Computed values

1. SnNbK2O6 (space group No. 225), tin-site gallium, substituted fraction x = 1/4: DFT-r2SCAN substitution energy E_sub 1.99 eV
2. cubic perovskite strontium titanium trioxide, titanium-site yttrium, substituted fraction x = 1/8: PET-OMat-S (machine-learned potential) substitution energy E_sub 2.47 eV
3. Nb5Se4 (space group No. 87), niobium-site platinum (7-fold site), substituted fraction x = 1/15: DFT-r2SCAN substitution energy E_sub 1.35 eV
4. NaNb3O8 (space group Ibam), Ti substituting for Nb (8-fold site), 1 in 6: LAK (remark: doubtful: it includes the strain energy of another functional's geometry) substitution energy E_sub 1.65 eV
5. Mg2C3 (space group C2/m), W substituting for Mg, 1 in 16: DFT (LDA) (remark: doubtful: it includes the strain energy of another functional's geometry) substitution energy E_sub 2.94 eV
6. Ni9Pt2Co (space group No. 123), platinum-site gallium, substituted fraction x = 1/8: DFT-r2SCAN substitution energy E_sub -0.62 eV
7. HfPdAgIn (space group F-43m), Cd substituting for In, 1 in 8: DFT-PBEsol (remark: doubtful) substitution energy E_sub 0.30 eV
8. Mo3WSe6Te2 (space group No. 187), tellurium-site phosphorus, substituted fraction x = 1/6: PET-OMat-S+D3(BJ) (machine-learned potential) substitution energy E_sub -0.07 eV
9. cubic indium mononitride, indium-site tungsten, substituted fraction x = 1/27: r2SCAN+rVV10 substitution energy E_sub 0.68 eV
10. ordered Mg0.25Zn0.75Te (space group No. 38), zinc-site silver (site 2 of 2), substituted fraction x = 1/12: DFT-PBEsol substitution energy E_sub 1.20 eV
11. NiRh2ScB (space group No. 123), rhodium-site ruthenium, substituted fraction x = 1/12: DFT-HSE06 (remark: doubtful: it includes the strain energy of another functional's geometry) substitution energy E_sub 0.97 eV
12. KInCl3 (space group R3), Cd substituting for In (site 1 of 2), 1 in 8: DFT-PBEsol (remark: doubtful) substitution energy E_sub 0.71 eV
13. ZrP2S6 (space group P42/m), Sn substituting for P, 1 in 8: DFT (LDA) substitution energy E_sub 1.81 eV
14. InGaSTe (space group P-6m2), P substituting for Te, 1 in 8: vdW-DF2 substitution energy E_sub 0.82 eV
15. In3CuAu12 (space group No. 123), indium-site lead (site 1 of 2), substituted fraction x = 1/6: PET-OMAD-S (machine-learned potential) substitution energy E_sub 0.90 eV
16. cubic MoBaO3, molybdenum-site calcium, substituted fraction x = 1/8: DFT-PBEsol (remark: doubtful) substitution energy E_sub -1.83 eV
17. MgTa2O6 (space group P42/mnm), Ge substituting for Ta, 1 in 8: DFT-PBEsol substitution energy E_sub 6.39 eV
18. HfFePd6 (space group P63/mmc), Au substituting for Pd (site 2 of 2), 1 in 24: DFT (LDA) (remark: doubtful: it includes the strain energy of another functional's geometry) substitution energy E_sub 0.19 eV
19. GaTa2C MAX phase (space group No. 194), tantalum-site lithium, substituted fraction x = 1/16: r2SCAN+SOC (remark: doubtful: it includes the strain energy of another functional's geometry) substitution energy E_sub 1.01 eV
20. InHg2CsSe4 (space group No. 23), selenium-site arsenic, substituted fraction x = 1/16: DFT-HSE06 substitution energy E_sub 1.73 eV
21. L12 InPt3, indium-site niobium, substituted fraction x = 1/8: WC (remark: doubtful: it includes the strain energy of another functional's geometry) substitution energy E_sub -2.11 eV
22. Zr3ZnIn2 (space group P4/mmm), Pb substituting for In, 1 in 18: MS-PBEl (remark: doubtful: it includes the strain energy of another functional's geometry) substitution energy E_sub 0.40 eV
23. silicon(IV) selenide (space group No. 14), selenium-site chlorine (site 3 of 4), substituted fraction x = 1/32: r2SCAN+D3(BJ) substitution energy E_sub 0.51 eV
24. ordered Sb2Se0.5Te2.5 (space group No. 160), antimony-site tin (site 2 of 4), substituted fraction x = 1/16: DFT-r2SCAN (remark: doubtful: it includes the strain energy of another functional's geometry) substitution energy E_sub -0.25 eV